The (010) surface of In2GaAlSb4 (Cm) (9.1 Å film) was studied in r2SCAN+D3(BJ), where its electron affinity equals 3.86 eV.